crystal  space group  functional  remark  computed semilocal surface band gap [eV]
calcium magnesium cadmium oxide Ca3MgCdO5  P1  a search for surface states (r²SCAN)  may differ on a face or cut of like energy  2.85
SrMgSbCl  P63mc  a search for surface states (r²SCAN+rVV10)  -  1.97